Simulation summary

MACE-MPA-0 (machine-learned potential) run on LaPdSi in P-6m2 finished: formation energy = -0.94 eV per atom
LDA run on ScHfN in P-6m2 finished: formation energy = -1.53 eV per atom
r²SCAN run on Cu2GaAlTe2Se2 in C2 finished: formation energy = -0.50 eV per atom
SevenNet-0 (machine-learned potential) run on Cu2InScSe3S in P1 finished: formation energy = -0.73 eV per atom
LDA run on BiSbSe3 in P2/m (remark: doubtful: it includes the strain energy of another functional's geometry) finished: formation energy = -0.29 eV per atom
r2SCAN+SOC run on In5AsSb4 in Cm finished: formation energy = -0.27 eV per atom
r²SCAN run on SnVAsO6 in P312 (remark: not the ground state) finished: formation energy = -1.83 eV per atom
RPA@r2SCAN run on K2NbO3F in I4mm finished: formation energy = -2.75 eV per atom
GGA-PBEsol run on Sn4S7O in P1 finished: formation energy = -0.42 eV per atom
LDA run on MgZnO2 in Cm (remark: doubtful: it includes the strain energy of another functional's geometry) finished: formation energy = -2.34 eV per atom
HSE run on Sr4AsP in Cmcm finished: formation energy = -0.91 eV per atom
PET-OMat-S+D3(BJ) (machine-learned potential) run on Hf3Se3S2Te in P1 finished: formation energy = -1.37 eV per atom